When N_As in ordered AlSb0.5As0.5 (P-4m2) (atomically ordered alloy) is calculated with DD-RSH-CAM, the only stable charge is 0.00 e. When Se_S in wurtzite CdS is calculated with r²SCAN+rVV10 with HSE06 band edges, the only stable charge is 0.00 e.